- Ti (space group P63/mmc, #194), Co in solid solution: RPBE on r2SCAN geometries (remark: the same calculation in r2SCAN missed its lab check on differences between solutes; this route is in doubt) equilibrium Ea for diffusion via vacancies, from the ground-state site 2.63 eV
- Rh (space group Fm-3m), dissolved Hf: PBEsol on r2SCAN geometries (remark: the same calculation in r2SCAN missed its lab check on differences between solutes) equilibrium Ea for diffusion via vacancies, from the ground-state site 4.01 eV
- Ta (space group Im-3m, #229), Si in solid solution: PBEsol on r2SCAN geometries (remark: the same calculation in r2SCAN missed its lab check on differences between solutes) equilibrium Ea for diffusion via vacancies, from the ground-state site 3.61 eV
- Nb (space group Im-3m), dissolved Si: RPBE on r2SCAN geometries (remark: the same calculation in r2SCAN missed its lab check on differences between solutes) equilibrium Ea for diffusion via vacancies, from the ground-state site 3.00 eV
- Ru (space group P63/mmc, #194), Ag in solid solution: PBEsol on r2SCAN geometries (remark: the same calculation in r2SCAN missed its lab check on differences between solutes) equilibrium Ea for diffusion via vacancies, from the ground-state site 5.01 eV
- W (space group Pm-3n), dissolved Co: r²SCAN (remark: this method missed its lab check on differences between solutes) equilibrium Ea for diffusion via vacancies, from the ground-state site 6.65 eV
- Zr (space group P63/mmc, #194), Ni in solid solution: RPBE on r2SCAN geometries (remark: the same calculation in r2SCAN missed its lab check on differences between solutes) equilibrium Ea for diffusion via vacancies, from the ground-state site 2.57 eV
- Os (space group P63/mmc), dissolved Mo: RPBE on r2SCAN geometries (remark: the same calculation in r2SCAN missed its lab check on differences between solutes) equilibrium Ea for diffusion via vacancies, from the ground-state site 6.06 eV
- Mo (space group Im-3m), dissolved Cu: PBEsol on r2SCAN geometries (remark: the same calculation in r2SCAN missed its lab check on differences between solutes) equilibrium Ea for diffusion via vacancies, from the ground-state site 4.00 eV
- Cu (space group Fm-3m, #225), Hf in solid solution: PBEsol on r2SCAN geometries (remark: the same calculation in r2SCAN missed its lab check on differences between solutes) equilibrium Ea for diffusion via vacancies, from the ground-state site 1.71 eV
- Hf (space group P63/mmc, #194), Ru in solid solution: PBEsol on r2SCAN geometries (remark: the same calculation in r2SCAN missed its lab check on differences between solutes) equilibrium Ea for diffusion via vacancies, from the ground-state site 3.04 eV
- Ir (space group Fm-3m, #225), Li in solid solution: optB86b-vdW on r2SCAN geometries (remark: the same calculation in r2SCAN missed its lab check on differences between solutes) equilibrium Ea for diffusion via vacancies, from the ground-state site 4.13 eV